Calculated properties

Crystal, Space group, Case, Method, Remark, Result, measured
Pt3NaB, P6/mmm, "neutral Na-site vacancy (14-fold site), 30-atom cell, from the pure elements", AM05, doubtful: it includes the strain energy of another functional's geometry, defect formation energy 1.57 eV, -
rock-salt ZrN, Fm-3m, "(001) surface, 11.4 Å film", r2SCAN, "doubtful: the k-mesh, or the interpolation on it, may be too coarse", work function 2.16 eV, ZrN (Fm-3m): work function = 3.9 eV
Al3Ga2Sb5, Cm, "(11-20) surface, 4.3 Å film", HSE06, -, ionization energy 5.45 eV, -
SnSi5Ge6, Pm, "neutral Ge-on-Si antisite (site 4 of 5), 24-atom cell", HSE06@PBE, -, calculated widest gap near the Fermi level 0.727 eV; calculated gap between filled and empty levels 0.727 eV, -
Zn2ZrHf, P4mm, "(110) surface, 8.7 Å film", MACE-MPA-0 (machine-learned potential), -, surface energy 1.36 J/m2, -
Hf4Se3S5, Cm, -, PBE+D3(BJ), -, energy of formation -1.55 eV/atom, -
Si7Ge, P-43m, "As substitutional on Ge, 1 in 4", LAK, -, substitution energy 0.66 eV, -
ScGaAl2N4, Pm, "neutral Al vacancy (site 2 of 2), 32-atom cell", r2SCAN, -, mean outward shift of the defect site's first shell of neighbours 0.275 Å; largest shift of a host atom 0.356 Å, -
CuScSi, P-62m, "(10-10) surface, 16.4 Å film", PW91, -, work function 2.83 eV, -
GeC, -, "neutral C on the Ge site in a sheet, 32-atom cell, Ge-rich", PET-OMat-S (machine-learned potential), -, defect formation energy -0.35 eV, -
NiRuSi2, P21, -, PBEsol, doubtful, shear modulus (Hill average) 103.7 GPa; Young's modulus (Hill average) 270.8 GPa; Poisson's ratio (Hill average) 0.305; longitudinal speed of sound in a polycrystal 7.027 km/s; transverse speed of sound in a polycrystal 3.720 km/s; elastic Debye temperature 541.3 K, -
Bi4S3Te3, Cm, "2D sheet, 2 layers", r²SCAN+rVV10, doubtful, electron affinity 4.31 eV, -
AlN, P-6m2, -, rVV10, -, elastic constant C44 24.00 GPa, -
YFe3, R-3m, -, SevenNet-l3i5 (machine-learned potential), -, volume 15.4 Å³/atom, -
W2NbTa3C6, P-62m, -, r2SCAN, -, volume 11.2 Å³/atom, -
Na2K3Cl5, Immm, "(100) surface, 6.2 Å film", PBEsol, -, ionization energy 5.70 eV, -